Relaxed structures from a DFT study of Zn on Hf's site near the interface of amorphous HfO2 on amorphous InGaZn4O7

They can include metastable forms and reference structures, such as a clean host or a free molecule. Learned potentials proposed many of the starting structures, and made any amorphous part.

A periodic cell (Ga11Hf39In11O157Zn45, charge -1, net moment 1 μB), relaxed in HSE06:
263
Lattice="11 0 0 0 11 0 0 0 26.5684" pbc="T T T"
O 4.373 8.273 0.076
O 10.819 7.082 0.516
In 1.472 2.513 0.843
Zn 2.482 8.458 0.768
O 9.674 9.489 0.87
O 6.68 8.919 0.975
Zn 0.053 10.85 1.007
O 6.096 5.559 1.14
O 2.511 6.558 1.139
Zn 7.355 7.089 1.121
Zn 4.463 6.599 1.442
O 1.79 10.074 1.413
Zn 5.826 1.747 1.487
O 1.121 4.418 1.46
O 5.091 10.916 1.472
In 7.931 10.471 1.557
O 10.827 1.594 1.994
Zn 3.271 0.052 2.181
O 7.785 1.425 2.186
Zn 10.168 7.925 2.194
O 2.605 1.894 2.489
O 5.317 3.231 2.584
O 8.764 4.112 2.644
Zn 5.481 9.216 2.633
Ga 9.249 2.369 2.732
Zn 6.758 4.46 2.687
Zn 1.688 5.696 2.784
O 8.416 7.224 2.77
O 4.673 7.582 3.06
O 0.104 6.563 3.581
O 7.104 9.996 3.593
Zn 0.981 1.758 3.682
In 3.705 3.212 3.833
O 3.212 5.309 3.929
O 10.277 9.167 3.925
O 4.046 10.48 3.966
In 9.047 5.662 4.079
Zn 5.82 0.241 4.44
Zn 8.244 8.638 4.379
O 9.951 1.888 4.454
O 7.046 4.913 4.602
Ga 3.782 6.982 4.551
O 2.28 8.244 4.595
Zn 10.202 10.939 4.748
Ga 0.456 7.938 4.758
O 5.102 2.038 5.038
O 1.936 2.916 5.02
O 1.3 0.199 5.057
Ga 2.763 9.964 5.141
Zn 6.391 3.381 5.5
O 8.289 7.18 5.647
O 10.068 4.934 5.783
Zn 1.071 4.546 5.887
O 4.976 7.296 5.917
Zn 9.575 3.034 6.102
Zn 6.548 6.149 6.114
O 9.017 10.509 6.197
Ga 1.404 1.55 6.449
O 6.072 10.834 6.408
O 0.082 7.942 6.548
O 2.184 5.934 6.581
O 7.779 2.442 6.75
Zn 4.742 1.312 6.8
Zn 5.331 8.991 6.805
O 5.376 4.479 6.923
O 3.364 9.639 6.862
Ga 7.724 0.532 6.962
O 0.323 2.928 7.056
In 9.498 6.579 7.279
O 2.939 1.255 7.433
Zn 10.325 9.613 7.371
Zn 3.731 5.286 7.507
O 0.5 0.22 7.67
Zn 1.868 7.472 7.721
O 7.652 5.555 7.987
In 6.623 3.67 8.441
O 6.375 8.373 8.393
Ga 2.572 10.511 8.391
O 5.316 2.029 8.541
Zn 0.66 3.929 8.731
O 10.688 5.622 8.737
O 9.455 8.429 8.734
O 7.74 0.289 8.767
O 3.562 6.877 8.932
O 1.543 9.002 8.885
O 2.618 4.131 8.995
Zn 3.357 2.346 9.208
Ga 0.287 0.971 9.348
Zn 4.624 8.402 9.484
Zn 5.754 0.51 9.622
In 6.732 6.489 9.602
O 4.173 10.281 9.569
O 10.68 2.599 9.813
In 7.764 9.364 9.769
O 2.06 0.782 9.858
O 5.399 4.9 10.068
In 10.98 8.969 10.287
O 10.17 10.903 10.328
Zn 8.293 1.376 10.416
O 7.406 3.14 10.423
In 3.35 5.487 10.487
Ga 10.27 5.958 10.464
O 8.426 6.149 10.883
O 6.06 7.998 10.875
O 4.098 2.099 11.061
O 0.508 7.148 11.102
O 6.939 10.985 11.092
Zn 5.601 3.339 11.368
O 8.958 8.892 11.477
In 3.328 10.989 11.496
Zn 8.441 4.296 11.637
Zn 10.789 2.633 11.749
O 10.431 4.574 11.703
O 1.604 9.809 11.95
O 2.305 4.609 12.112
O 3.717 6.893 12.131
Zn 2.065 7.956 12.167
Zn 9.453 10.645 12.199
O 9.103 1.61 12.292
Zn 2.764 2.678 12.403
Zn 8.296 7.418 12.534
Ga 5.171 7.96 12.56
O 4.701 9.745 12.581
Zn 6.37 10.79 12.922
O 1.027 1.858 12.987
Zn 0.578 5.456 13.058
O 5.158 4.019 13.18
O 6.541 7.052 13.435
O 3.729 0.952 13.457
O 8.191 4.117 13.567
Zn 3.501 5.135 13.629
Zn 1.053 10.883 13.687
O 6.55 1.626 13.775
Ga 8.276 2.283 13.846
O 1.385 7.138 13.784
O 9.53 6.685 13.888
O 10.199 9.999 13.866
Zn 6.498 5.106 13.973
Zn 10.739 8.143 14.31
O 7.151 9.611 14.288
O 2.967 3.213 14.422
O 10.937 4.292 14.644
Zn 4.067 10.278 14.591
Hf 4.815 2.247 14.673
O 4.505 8.233 14.749
O 2.176 9.752 14.906
Hf 1.142 2.713 14.984
O 9.293 1.547 15.186
Hf 9.278 5.276 15.342
O 3.103 5.777 15.448
Hf 2.567 7.733 15.42
Hf 8.734 10.354 15.357
Hf 6.497 7.865 15.527
O 0.967 0.887 15.611
O 7.262 5.913 15.621
O 4.771 0.708 16.021
O 5.115 3.78 16.049
O 0.63 7.974 16.148
O 8.464 8.37 16.097
O 8.197 3.785 16.247
O 7.528 0.479 16.543
O 10.232 10.025 16.614
O 1.83 3.329 16.822
Hf 1.291 10.289 16.862
O 5.372 6.575 17.02
O 5.873 9.109 17.022
Hf 3.391 4.64 17.119
O 9.814 6.045 17.131
Hf 8.722 2.082 17.227
O 2.878 8.769 17.199
Hf 6.59 4.726 17.374
Hf 10.073 8.058 17.439
Hf 5.84 0.077 17.66
O 1.932 0.698 18.087
O 10.248 3.521 18.063
Hf 4.449 7.923 18.19
O 10.144 1.045 18.296
O 7.24 2.882 18.337
O 2.967 6.215 18.314
Hf 0.906 2.311 18.509
O 4.881 4.271 18.51
O 0.302 9.392 18.636
O 7.68 5.838 18.754
O 8.729 8.67 18.893
O 7.486 0.31 18.997
O 4.716 9.887 18.958
O 5.078 1.506 19.213
O 2.318 3.796 19.239
Hf 9.558 5.103 19.192
O 0.314 6.855 19.357
Hf 9.342 10.605 19.553
O 5.603 7.395 19.825
Hf 4.18 3.248 20.11
Hf 1.853 5.665 20.106
Hf 7.642 7.654 20.243
Hf 7.193 1.995 20.322
O 8.646 3.634 20.377
Hf 1.052 8.738 20.355
O 0.628 1.997 20.511
Hf 4.335 10.982 20.538
O 2.766 7.572 20.564
O 2.386 10.284 20.581
O 10.945 4.669 20.725
O 8.969 1.118 20.836
O 8.984 6.403 20.922
O 10.861 10.326 21.03
O 5.897 3.451 21.122
O 3.308 1.665 21.169
O 3.582 5.021 21.222
O 8.321 9.495 21.255
O 6.14 0.51 21.399
Hf 10.01 2.724 21.557
Hf 4.641 7.404 21.663
Hf 1.563 0.695 21.821
O 4.698 9.435 21.867
O 6.685 7.917 22.102
O 10.97 7.97 22.055
O 1.388 5.937 22.339
Hf 10.219 5.884 22.459
O 7.811 2.499 22.661
Hf 6.583 10.024 22.676
Hf 9.873 9.826 22.809
O 10.847 1.178 22.917
O 5.614 5.89 22.873
O 1.759 3.325 23.02
Hf 6.545 4.019 23.02
O 1.557 9.717 23.031
O 10.274 3.934 23.172
Hf 2.989 4.736 23.217
O 3.469 7.312 23.285
O 8.218 5.434 23.396
Hf 1.502 7.701 23.522
O 8.27 10.848 23.512
O 4.614 3.436 23.65
O 2.351 0.99 23.75
O 8.868 8.19 23.695
Hf 7.143 7.088 24.038
O 5.709 0.568 24.153
O 6.123 8.884 24.448
Hf 0.548 2.481 24.476
O 10.914 6.684 24.474
Hf 7.725 1.413 24.664
O 10.663 9.72 24.728
Hf 4.067 1.794 24.815
Zn 9.121 4.055 24.875
O 7.172 3.496 24.981
O 2.502 5.71 24.962
Hf 1.755 10.455 24.981
O 9.512 2.053 25.069
O 5.627 5.95 25.089
Zn 3.979 7.123 25.182
O 1.92 8.447 25.375
O 2.419 2.848 25.599
Hf 9.816 8.107 25.625
O 10.97 4.088 25.691
O 3.644 10.872 25.681
O 8.116 7.075 25.878
O 0.769 0.915 26.008
Hf 5.5 9.992 26.085
O 7.241 0.205 26.239
Zn 5.865 4.248 26.279
O 5.114 2.463 26.362
Hf 1.036 5.645 26.393

A periodic cell (Ga11Hf39In11O157Zn45, charge -1, net moment 1 μB), relaxed in HSE06:
263
Lattice="11 0 0 0 11 0 0 0 26.5684" pbc="T T T"
O 10.87 7.043 0.569
Zn 2.524 8.436 0.694
In 1.529 2.561 0.823
O 9.723 9.496 0.946
O 6.67 8.923 0.966
O 6.138 5.596 1.125
O 2.563 6.54 1.079
Zn 0.063 10.893 1.057
Zn 7.404 7.12 1.153
O 1.829 10.089 1.289
O 1.149 4.449 1.408
Zn 4.506 6.632 1.381
Zn 5.858 1.773 1.468
In 7.94 10.474 1.549
O 5.114 10.936 1.46
O 10.858 1.632 2.007
Zn 3.285 0.057 2.14
O 7.806 1.429 2.191
Zn 10.197 7.918 2.226
O 2.635 1.906 2.462
O 5.345 3.244 2.588
O 8.781 4.123 2.65
Zn 5.495 9.239 2.64
Ga 9.263 2.378 2.744
Zn 6.777 4.482 2.675
Zn 1.712 5.717 2.741
O 8.438 7.241 2.802
O 4.651 7.612 3.007
O 0.136 6.555 3.592
O 7.118 10.002 3.591
Zn 1.006 1.776 3.674
In 3.727 3.227 3.824
O 3.222 5.322 3.908
O 4.053 10.494 3.939
O 10.309 9.167 3.951
In 9.059 5.667 4.091
Zn 5.832 0.256 4.428
Zn 8.271 8.665 4.412
O 9.959 1.889 4.463
Ga 3.801 6.994 4.517
O 7.055 4.92 4.599
O 2.299 8.252 4.589
Ga 0.483 7.928 4.774
Zn 10.225 10.945 4.758
O 1.321 0.21 5.044
O 5.111 2.043 5.036
O 1.954 2.924 5.006
Ga 2.783 9.973 5.13
Zn 6.404 3.385 5.493
O 8.3 7.186 5.66
O 10.074 4.932 5.788
Zn 1.078 4.548 5.875
O 4.999 7.311 5.875
Zn 9.584 3.033 6.106
Zn 6.557 6.153 6.113
O 9.017 10.491 6.186
Ga 1.415 1.551 6.443
O 6.081 10.834 6.394
O 2.189 5.927 6.582
O 0.098 7.932 6.559
O 7.787 2.437 6.748
Zn 4.75 1.309 6.794
Zn 5.345 8.991 6.795
O 5.387 4.481 6.919
O 3.385 9.651 6.85
Ga 7.732 0.524 6.958
O 0.339 2.93 7.046
In 9.505 6.575 7.286
O 2.946 1.254 7.429
Zn 10.331 9.605 7.369
Zn 3.732 5.268 7.501
O 0.496 0.221 7.657
Zn 1.869 7.456 7.732
O 7.661 5.545 7.988
In 6.633 3.661 8.437
O 6.38 8.364 8.385
Ga 2.587 10.505 8.385
O 5.323 2.021 8.537
Zn 0.671 3.921 8.727
O 10.698 5.614 8.734
O 9.462 8.427 8.735
O 7.745 0.278 8.763
O 3.57 6.87 8.928
O 1.55 9.003 8.876
O 2.629 4.122 8.989
Zn 3.365 2.336 9.204
Ga 0.292 0.961 9.342
Zn 4.633 8.395 9.477
Zn 5.764 0.505 9.623
In 6.737 6.48 9.598
O 4.183 10.274 9.564
O 10.686 2.591 9.802
In 7.769 9.355 9.768
O 2.067 0.771 9.85
O 5.409 4.887 10.067
In 10.99 8.97 10.288
O 10.175 10.904 10.336
Zn 8.306 1.356 10.421
O 7.413 3.12 10.418
In 3.362 5.478 10.482
Ga 10.275 5.948 10.46
O 8.432 6.137 10.877
O 6.066 7.988 10.87
O 4.106 2.083 11.056
O 0.514 7.14 11.087
O 6.947 10.975 11.093
Zn 5.609 3.322 11.364
O 8.968 8.887 11.476
In 3.336 10.975 11.492
Zn 8.446 4.28 11.629
Zn 10.783 2.614 11.74
O 10.433 4.558 11.693
O 1.61 9.79 11.934
O 2.307 4.595 12.094
O 3.725 6.881 12.128
Zn 2.065 7.934 12.156
Zn 9.455 10.629 12.221
O 9.105 1.592 12.309
Zn 2.763 2.662 12.387
Zn 8.306 7.41 12.522
Ga 5.176 7.953 12.562
O 4.719 9.741 12.574
Zn 6.389 10.781 12.932
O 1.03 1.819 12.959
Zn 0.581 5.434 13.05
O 5.157 4.007 13.175
O 6.558 7.057 13.427
O 3.729 0.935 13.455
O 8.182 4.096 13.555
Zn 3.493 5.112 13.621
Zn 1.056 10.849 13.674
O 6.548 1.617 13.785
O 1.385 7.113 13.77
Ga 8.278 2.263 13.868
Zn 6.492 5.108 13.95
O 9.532 6.665 13.872
O 10.204 9.976 13.892
Zn 10.736 8.111 14.329
O 7.182 9.619 14.309
O 2.952 3.195 14.397
O 10.927 4.255 14.613
Zn 4.071 10.263 14.581
Hf 4.807 2.245 14.666
O 4.523 8.222 14.734
O 2.179 9.724 14.88
Hf 1.123 2.669 14.95
O 9.301 1.537 15.212
Hf 9.26 5.238 15.302
O 3.106 5.756 15.441
Hf 2.58 7.71 15.395
Hf 8.767 10.331 15.409
Hf 6.529 7.869 15.524
O 0.966 0.852 15.612
O 7.254 5.9 15.596
O 4.768 0.707 16.02
O 5.089 3.768 16.054
O 0.644 7.937 16.144
O 8.475 8.355 16.129
O 8.164 3.759 16.231
O 7.543 0.465 16.585
O 10.259 9.98 16.677
O 1.805 3.29 16.776
Hf 1.314 10.241 16.853
O 5.407 6.602 17.012
O 5.885 9.125 17.025
Hf 3.357 4.617 17.112
O 9.769 6.004 17.076
O 2.916 8.764 17.151
Hf 8.703 2.094 17.266
Hf 6.59 4.749 17.364
Hf 10.125 7.991 17.493
Hf 5.83 0.092 17.656
O 1.933 0.654 18.096
O 10.23 3.496 18.077
Hf 4.477 7.953 18.157
O 10.12 1.012 18.326
O 2.951 6.227 18.298
O 7.256 2.941 18.383
Hf 0.902 2.276 18.463
O 4.876 4.321 18.485
O 0.462 9.261 18.628
O 7.677 5.872 18.758
O 7.45 0.372 19.046
O 8.777 8.675 18.95
O 4.675 9.923 18.951
O 2.309 3.799 19.127
O 5.069 1.534 19.186
Hf 9.566 5.132 19.167
O 0.176 6.688 19.185
Hf 9.255 10.642 19.605
O 5.576 7.46 19.839
Hf 1.803 5.657 20.027
Hf 4.188 3.263 20.055
Hf 7.624 7.643 20.275
Hf 7.192 2.081 20.401
O 8.664 3.672 20.445
Hf 1.083 8.854 20.425
Hf 4.365 0.054 20.535
O 0.657 2.005 20.475
O 2.711 7.555 20.582
O 10.966 4.673 20.736
O 2.411 10.332 20.728
O 8.959 1.177 20.9
O 9.002 6.423 20.913
O 10.81 10.353 21.024
O 5.868 3.548 21.109
O 3.333 1.717 21.173
O 3.41 4.852 21.171
O 8.209 9.49 21.283
O 6.136 0.572 21.434
Hf 10.089 2.774 21.529
Hf 4.555 7.527 21.648
O 4.777 9.508 21.82
Hf 1.593 0.817 21.886
O 0.036 7.92 22.012
O 6.629 7.758 22.196
O 1.428 5.896 22.366
Hf 10.215 5.908 22.452
O 4.963 5.676 22.617
O 7.599 2.529 22.719
Hf 6.625 10.018 22.653
O 10.816 1.179 22.924
O 1.626 3.145 22.879
Hf 9.957 9.929 22.904
Hf 6.464 4.122 23.083
O 1.328 9.741 23.116
O 10.195 3.965 23.182
Hf 2.91 4.559 23.17
O 8.119 5.518 23.299
O 3.519 7.774 23.361
Hf 1.548 7.655 23.525
O 8.278 10.908 23.489
O 4.574 3.339 23.646
O 9.011 8.253 23.733
O 2.376 0.936 23.802
O 5.686 0.548 24.225
Hf 7.306 7.183 24.186
Hf 0.479 2.483 24.503
O 10.92 6.648 24.468
O 6.244 8.936 24.464
Hf 7.685 1.448 24.653
O 2.539 5.8 24.803
O 5.783 5.866 24.762
Hf 4.069 1.766 24.86
Zn 9.11 4.07 24.917
O 10.556 9.96 24.879
O 7.208 3.547 25.023
Zn 4.191 7.01 25.046
O 9.492 2.059 25.077
Hf 1.702 10.459 25.067
O 1.592 8.426 25.447
O 2.397 2.966 25.499
O 10.962 4.123 25.669
Hf 10.005 8.18 25.669
O 3.622 10.854 25.732
O 8.279 7.158 25.96
O 0.801 1.004 26.054
Hf 5.508 10.014 26.071
Zn 5.886 4.329 26.246
O 7.243 0.24 26.253
Hf 1.082 5.678 26.332
O 5.097 2.531 26.375
O 4.378 8.236 26.508

A periodic cell (Ga11Hf39In11O157Zn45, charge -2), relaxed in HSE06:
263
Lattice="11 0 0 0 11 0 0 0 26.5684" pbc="T T T"
O 4.373 8.251 0.049
O 10.834 7.092 0.516
Zn 2.497 8.45 0.739
In 1.469 2.521 0.845
O 9.681 9.504 0.872
O 6.67 8.932 0.994
Zn 0.075 10.845 1.013
O 2.524 6.548 1.144
Zn 7.355 7.094 1.1
O 6.117 5.568 1.218
Zn 4.483 6.608 1.443
O 1.797 10.049 1.447
Zn 5.827 1.775 1.455
O 1.115 4.421 1.466
In 7.932 10.489 1.533
O 5.089 10.935 1.486
O 10.832 1.592 2.006
Zn 3.27 0.052 2.186
O 7.79 1.435 2.179
Zn 10.17 7.935 2.181
O 2.603 1.898 2.494
O 5.34 3.202 2.639
Zn 5.488 9.231 2.645
Ga 9.253 2.37 2.735
O 8.774 4.114 2.662
Zn 6.76 4.463 2.706
Zn 1.695 5.703 2.779
O 8.423 7.235 2.771
O 4.651 7.609 3.062
O 0.108 6.566 3.589
O 7.109 10.014 3.6
Zn 0.982 1.754 3.686
In 3.702 3.209 3.841
O 3.207 5.312 3.948
O 10.276 9.173 3.932
O 4.045 10.492 3.982
In 9.053 5.67 4.078
Zn 5.822 0.255 4.442
Zn 8.239 8.632 4.356
O 9.945 1.888 4.463
O 7.06 4.91 4.627
Ga 3.781 6.99 4.551
O 2.277 8.246 4.62
Zn 10.19 10.942 4.75
Ga 0.452 7.943 4.761
O 1.931 2.915 5.029
O 1.297 0.201 5.067
O 5.09 2.034 5.067
Ga 2.762 9.969 5.15
Zn 6.378 3.381 5.501
O 8.287 7.19 5.65
O 10.065 4.937 5.789
Zn 1.065 4.545 5.886
O 4.974 7.297 5.921
Zn 9.566 3.037 6.102
Zn 6.549 6.152 6.12
O 9.025 10.526 6.217
O 6.074 10.83 6.416
Ga 1.399 1.552 6.456
O 2.17 5.926 6.602
O 0.077 7.943 6.554
Zn 4.736 1.296 6.816
O 7.773 2.445 6.763
Zn 5.33 8.992 6.811
O 5.37 4.482 6.933
O 3.366 9.649 6.873
Ga 7.72 0.535 6.975
O 0.313 2.923 7.061
In 9.492 6.581 7.281
O 2.931 1.259 7.448
Zn 10.321 9.613 7.379
Zn 3.725 5.285 7.513
O 0.506 0.214 7.683
Zn 1.855 7.467 7.731
O 7.646 5.558 7.994
In 6.619 3.668 8.443
O 6.368 8.373 8.403
Ga 2.562 10.511 8.4
O 5.313 2.025 8.551
Zn 0.653 3.927 8.733
O 10.678 5.62 8.739
O 9.45 8.428 8.742
O 7.734 0.287 8.779
O 3.559 6.876 8.939
O 1.538 8.997 8.894
O 2.609 4.128 9.003
Zn 3.353 2.345 9.215
Ga 0.281 0.968 9.359
Zn 4.618 8.401 9.499
Zn 5.744 0.51 9.639
In 6.723 6.488 9.611
O 4.164 10.28 9.578
O 10.668 2.596 9.812
In 7.758 9.361 9.778
O 2.053 0.78 9.872
O 5.393 4.896 10.071
In 10.977 8.968 10.3
O 10.163 10.9 10.337
Zn 8.284 1.372 10.425
O 7.4 3.137 10.425
In 3.345 5.485 10.493
Ga 10.26 5.955 10.466
O 8.419 6.145 10.887
O 6.051 7.992 10.888
O 4.096 2.096 11.063
O 0.501 7.14 11.104
O 6.932 10.98 11.101
Zn 5.596 3.337 11.374
O 8.953 8.886 11.482
In 3.319 10.982 11.506
Zn 8.432 4.292 11.641
O 10.421 4.568 11.7
Zn 10.774 2.628 11.751
O 1.592 9.796 11.945
O 2.295 4.604 12.109
O 3.709 6.89 12.13
Zn 2.056 7.945 12.177
Zn 9.442 10.639 12.21
O 9.091 1.602 12.299
Zn 2.752 2.671 12.397
Zn 8.292 7.415 12.544
Ga 5.161 7.953 12.584
O 4.697 9.741 12.583
Zn 6.363 10.787 12.933
O 1.018 1.841 12.968
Zn 0.562 5.45 13.062
O 5.147 4.017 13.18
O 6.542 7.04 13.437
O 3.716 0.94 13.454
O 8.178 4.105 13.563
Zn 3.484 5.119 13.638
Zn 1.046 10.864 13.688
O 6.538 1.625 13.777
O 1.378 7.124 13.79
Ga 8.269 2.274 13.862
O 9.531 6.668 13.886
O 10.193 9.982 13.869
Zn 6.488 5.095 13.982
Zn 10.731 8.127 14.332
O 7.159 9.602 14.28
O 2.949 3.197 14.405
O 10.923 4.272 14.629
Zn 4.06 10.268 14.598
Hf 4.8 2.243 14.674
O 4.504 8.213 14.732
O 2.174 9.725 14.894
Hf 1.125 2.691 14.973
O 9.302 1.538 15.188
Hf 9.27 5.257 15.346
Hf 2.565 7.715 15.427
Hf 8.734 10.339 15.367
O 3.092 5.758 15.452
Hf 6.502 7.854 15.532
O 0.969 0.856 15.585
O 7.262 5.898 15.619
O 4.759 0.701 16.013
O 5.093 3.767 16.049
O 8.465 8.356 16.098
O 8.184 3.762 16.237
O 0.632 7.96 16.157
O 7.517 0.479 16.525
O 10.233 10.005 16.619
O 1.809 3.309 16.796
Hf 1.29 10.276 16.862
O 5.383 6.585 17.008
O 5.866 9.119 16.999
Hf 3.37 4.622 17.136
O 9.814 6.033 17.117
Hf 8.708 2.07 17.244
O 2.881 8.775 17.189
Hf 6.591 4.721 17.385
Hf 10.083 8.038 17.465
Hf 5.836 0.09 17.661
O 1.926 0.698 18.068
O 10.237 3.517 18.056
Hf 4.461 7.933 18.175
O 10.15 1.038 18.285
O 7.23 2.885 18.341
O 2.965 6.224 18.297
Hf 0.894 2.308 18.501
O 4.878 4.279 18.508
O 0.303 9.392 18.645
O 7.684 5.818 18.742
O 8.722 8.665 18.89
O 4.709 9.893 18.939
O 7.505 0.328 18.978
O 5.063 1.494 19.183
O 2.316 3.804 19.18
Hf 9.56 5.109 19.195
O 0.283 6.85 19.317
Hf 9.349 10.602 19.562
O 5.64 7.457 19.793
Hf 4.176 3.234 20.103
Hf 1.834 5.655 20.097
Hf 7.2 2.002 20.343
Hf 7.657 7.685 20.292
O 8.653 3.641 20.369
Hf 1.065 8.743 20.368
O 0.636 2.002 20.502
Hf 4.331 10.973 20.53
O 2.758 7.553 20.559
O 2.38 10.29 20.563
O 10.959 4.67 20.712
O 8.985 1.124 20.836
O 8.991 6.41 20.938
O 10.878 10.332 21.046
O 5.868 3.397 21.125
O 3.306 1.658 21.161
O 3.524 4.965 21.197
O 8.36 9.499 21.233
O 6.142 0.506 21.375
Hf 10.018 2.744 21.557
Hf 4.682 7.379 21.624
Hf 1.564 0.7 21.825
O 4.676 9.451 21.869
O 0.016 7.975 22.061
O 6.687 8.019 22.142
O 1.387 5.931 22.341
O 5.778 5.864 22.44
Hf 10.212 5.923 22.502
O 7.799 2.532 22.637
Hf 6.524 10.063 22.72
Hf 9.85 9.821 22.806
O 10.852 1.194 22.911
O 1.744 3.312 23.009
Hf 6.51 4.083 23.018
O 1.636 9.703 23.035
O 10.286 3.949 23.168
Hf 2.964 4.73 23.201
O 3.54 7.23 23.276
O 8.268 5.455 23.459
Hf 1.578 7.689 23.525
O 8.254 10.856 23.5
O 4.596 3.468 23.646
O 8.914 8.166 23.676
O 2.352 1.005 23.755
Hf 7.105 7.068 24.049
O 5.689 0.593 24.139
Hf 0.541 2.487 24.476
O 10.953 6.694 24.477
O 6.128 8.905 24.482
Hf 7.726 1.446 24.644
O 10.662 9.766 24.713
Hf 4.068 1.829 24.833
Zn 9.115 4.076 24.867
O 7.183 3.484 24.972
O 2.502 5.722 24.955
O 5.732 5.9 25.019
Hf 1.76 10.461 24.972
O 9.519 2.054 25.061
Zn 4.13 6.99 25.178
O 1.898 8.461 25.379
O 2.41 2.871 25.599
Hf 9.849 8.122 25.6
O 10.965 4.098 25.695
O 3.642 10.897 25.7
O 8.142 7.14 25.881
O 0.782 0.923 26.025
Hf 5.484 9.988 26.101
O 7.216 0.233 26.23
Zn 5.883 4.351 26.231
O 5.104 2.535 26.366
Hf 1.044 5.651 26.389
